Simulation summary

formula, system, theory, remark, result
alpha-cristobalite SiO₂ (101) surface carrying 4.9 × 10¹⁴ single silanols/cm², "band of the O-H stretch of OH bonded to Si (4 modes per cell), 1.6 nm² surface cell", DFT-PBEsol, -, mean internuclear distance r of the bonds taking part in the stretch 0.979 Å
clean Si(001)-2×1, "band of the Ge-H stretch of GeH bonded to three Si (one mode per cell) at the reacting site after the step PH3(g) → PH2* + H* (at the two atoms of one dimer (bare Si and bare Ge)), 2.4 nm² cell", r2SCAN+rVV10, the product may have lower forms, mean internuclear distance r of the bonds taking part in the stretch 1.537 Å; Cartesian interatomic force constant along the bond 15.3 eV/Å²